Computed values

formula; symmetry; theory; result
cubic Ba2ZnWO6; Fm-3m; hybrid DFT (HSE06); calculated energy gap 4.51 eV
(10-12) hexagonal Pr3Sm2Ge3 surface; P6_3/mcm; DFT (r2SCAN); workfunction 3.21 eV